DFT results

According to PBEsol, the (100) surface of Pd3Sn in I4/mmm (8.1 Å film) has a surface energy σ of 1.6 J/m2.